Calculated properties

Task: estimate the r²SCAN result for VCo2Cu in Fm-3m.
Answer: formation energy -0.02 eV per atom

Task: estimate the PBE result for LaWN3 in R3c.
Answer: formation energy -1.00 eV per atom

Q: What does r²SCAN give for Ni₄VAs₂ in P4₂/mnm, #136?
A: The formation energy is -0.26 eV per atom.

Task: estimate the PBE result for Al₂Pt₃Ce in P6/mmm, #191.
Answer: formation energy -1.03 eV per atom

Q: What does r²SCAN give for Nb₅Zr₃Mg in I4mm, #107?
A: The formation energy is 0.04 eV per atom.

Task: estimate the r2SCAN+rVV10 result for CrAuS₂ in R3̄m, #166.
Answer: formation energy -0.74 eV per atom

Task: estimate the r2SCAN+rVV10 result for Si₂H₅O₂Cl in P2₁, #4.
Answer: formation energy -1.00 eV per atom

Task: estimate the r2SCAN+rVV10 result for Th₂MnN₂ in I4/mmm, #139 (no spin).
Answer: formation energy -0.44 eV per atom

Q: What does HSE06 give for CsGeICl2 in Cm?
A: The formation energy is -1.24 eV per atom.

Task: estimate the r²SCAN result for GdCuF6 in I4/m.
Answer: formation energy -2.96 eV per atom

Q: What does r²SCAN give for barium titanium oxide in R3̄m, #166?
A: The formation energy is -3.38 eV per atom.
As measured, BaTiO3 (P4mm) has a formation enthalpy of -1659.8 kJ/mol (298 K).

Task: estimate the r²SCAN result for Sn₃NiS₆ in C2/m, #12.
Answer: formation energy -0.44 eV per atom

Q: What does r2SCAN+rVV10 give for SnHgCs₂ in P6̄2m, #189?
A: The formation energy is -0.24 eV per atom.

Q: What does r2SCAN+rVV10 give for TlCuZrS3 in Cmcm?
A: The formation energy is -1.19 eV per atom.

Task: estimate the r²SCAN result for CeCoSi in Pnma.
Answer: formation energy -0.61 eV per atom

Task: estimate the PBE result for Al₆Pd₃Ce in P6/mmm, #191.
Answer: formation energy -0.58 eV per atom

Q: What does PBE give for V₅C₄P in P6₃/mmc, #194 (no spin)?
A: The formation energy is -0.53 eV per atom.

Task: estimate the r²SCAN result for NaCsO in Cmcm, #63.
Answer: formation energy -1.04 eV per atom

Q: What does r²SCAN give for GaLiSi₂O₆ clinopyroxene in C2/c, #15?
A: The formation energy is -2.71 eV per atom.

Task: estimate the PBE result for Cu₇Ti₅B₈ in Pmmm, #47.
Answer: formation energy -0.63 eV per atom

Q: What does r2SCAN+rVV10 give for ordered LiC₆I₀.₅Cl₀.₅ in P3, #143?
A: The formation energy is -0.41 eV per atom.

Task: estimate the r²SCAN result for TiTaB4 in R-3m.
Answer: formation energy -0.91 eV per atom

Task: estimate the r2SCAN+rVV10 result for hafnium(III) iodide in P6₃/mcm, #193.
Answer: formation energy -1.00 eV per atom

Q: What does r2SCAN+rVV10 give for Cs2InSbCl6 in Fm-3m?
A: The formation energy is -1.61 eV per atom.